| Compound | System | Theory | Shortest Zr–Cl bond [Å] | Longest Zr-Cl bond distance [Å] | d_min(Zr_ads–O_surf) [Å] | d_max(Zr–O) to the surface [Å] | Height relative to the topmost heavy atom of the surface before adsorption [Å] |
|---|---|---|---|---|---|---|---|
| pristine (0001) facet of α-phase Al₂O₃ | Zr atom (bonded to 4 Cl, and to 3 O of the surface) of intact adsorbed ZrCl4, areal coverage of 0.73 per square nanometer | r²SCAN+rVV10 | 2.42 | 2.63 | 2.08 | 2.31 | 1.5 |